Simulation summary

At the LAK on r²SCAN geometries level, Ge-doped 4H-SiC (P6₃mc, 1.3×10²¹ cm⁻³, 2.78% of C sites substituted) (ordered array of neutral impurities on quasi-cubic (k) sites, 4 nearest-neighbor Si, pure host's r2SCAN lattice, local symmetry 3m, spin-orbit coupling neglected) (remark: not checked against measurements; another form is close in energy, and other methods may prefer it; the valence band edge is ill-defined) shows a theoretical mean energy of the Ge p level in the gap (above the valence band edge) of 0.24 eV, a theoretical bottom of the Ge p level in the gap (above the valence band edge) of -0.40 eV, a theoretical top of the Ge p level in the gap (above the valence band edge) of 0.72 eV, an in-gap Ge p-level filling of 100 % and a share on Ge of the Ge p level in the gap of 27 %.